According to r²SCAN+rVV10, orthorhombic C3H7MgNO7 (No. 19) has an E(VB) − E(VB−1) of 0.00 eV.
At the r²SCAN+rVV10 level, rhombohedral SnPbLi2Br6 (No. 146) shows an E(VB) − E(VB−1) of 0.43 eV.
At the DFT-r2SCAN level, orthorhombic NaC3O3 (No. 70) shows an E(VB) − E(VB−1) of 0.30 eV.
At the r²SCAN+rVV10 level, orthorhombic BPSe4 (No. 23) shows an E(VB) − E(VB−1) of 0.72 eV.
At the DFT-r2SCAN level, monoclinic Lu6Ge4O17 (No. 13) shows an E(VB) − E(VB−1) of 0.24 eV.
According to DFT-r2SCAN, monoclinic Be2RbP3O10 (No. 15) has an E(VB) − E(VB−1) of 0.00 eV.
According to DFT-r2SCAN, TlY(SeO4)2 (P-3m1) has an E(VB) − E(VB−1) of 0.00 eV.
At the DFT-r2SCAN level, Sr2SiO3Cl2 (I4/m) shows an E(VB) − E(VB−1) of 0.02 eV.